{"compound": "orthorhombic Sn₇Mn₂La₃", "space_group": "No. 65", "method": "r2SCAN", "N(E_F) with SOC [per eV per atom]": 0.42}
{"compound": "monoclinic SnLi₂Br₄", "space_group": "No. 12", "system": "119Sn Mössbauer spectrum", "method": "r²SCAN+rVV10", "Sn Mössbauer isomer shift with respect to CaSnO₃ or SnO₂ [mm/s]": 4.27, "Sn quadrupole splitting [mm/s]": -0.21, "electric field gradient V_zz at Sn [×10²¹ V/m²]": 2.50, "EFG asymmetry parameter η at the Sn site": 0.09}
{"compound": "tetragonal AlVAsO", "space_group": "No. 129", "method": "HSE06", "calculated E_g [eV]": 0.00}
{"compound": "tetragonal CuPd₂Nb₃", "space_group": "No. 123", "method": "r2SCAN", "average Bader volume per Nb atom [Å^3]": 14.7, "average Bader volume per Pd atom [Å^3]": 17.6, "average Bader volume per Cu atom [Å^3]": 14.6}
{"compound": "rhombohedral IrCaSr₃O₆", "space_group": "No. 167", "method": "r2SCAN", "total magnetic moment per atom [μB per atom]": 0.09}
{"compound": "orthorhombic Al₃Cu₂NiScY₂", "space_group": "No. 38", "method": "r2SCAN", "avg. Bader charge (Y) [e]": 1.58, "avg. Bader charge (Sc) [e]": 1.54, "avg. Bader charge (Ni) [e]": -2.80, "avg. Bader charge (Cu) [e]": -1.73, "avg. Bader charge (Al) [e]": 0.52}
{"compound": "tetragonal ReK₂CsO₄", "space_group": "No. 82", "method": "r²SCAN with spin–orbit coupling", "spin-orbit-induced spin splitting in the valence band [meV]": 22, "conduction band spin-splitting energy [meV]": 50}
{"compound": "tetragonal AlNi₅Sb", "space_group": "No. 123", "method": "r2SCAN", "unscreened free-carrier plasma energy ħω_p [eV]": 2.89, "smallest principal value of unscreened ħω_p [eV]": 2.65, "lowest-energy plasmon [eV]": 18.82, "−ε′/ε″ (633 nm)": 0.63, "solar energy absorption of an opaque layer [%]": 33, "luminous transmittance of a 10 nm thick film [%]": 25}
{"compound": "tetragonal thallium(I) fluoride (TlF)", "space_group": "No. 129", "method": "r²SCAN+rVV10", "ΔE_hull [meV per atom]": 0.0, "cohesive energy E_c [eV per atom]": 3.51, "density ρ [g/cm^3]": 9.12, "energy of formation including the spin-orbit interaction [eV per atom]": -1.802, "experiment": "TlF (Pbcm): cohesive energy = 582 kJ/mol (heats of formation), density = 8.23 g/cm³ (277 K), formation enthalpy = -325 kJ/mol (298 K)"}
{"compound": "Ra2CrH6", "space_group": "Fm-3m", "method": "r2SCAN", "Cr local moment [μB]": 2.19}
{"compound": "orthorhombic SnMnLa₂Se₅", "space_group": "No. 36", "method": "r²SCAN+rVV10", "conduction-band effective mass along a [mₑ]": 0.58, "electron m* (∥ c) [mₑ]": 0.65, "effective mass of electrons along the crystallographic b axis [mₑ]": 3.0}
{"compound": "orthorhombic SnZnSr₂O₅", "space_group": "No. 36", "method": "r²SCAN shifted to the HSE06 gap", "n_a(589 nm)": 1.97, "refractive index n along [010] at λ = 589 nm": 1.96, "refractive index n_c at 589 nm": 1.91}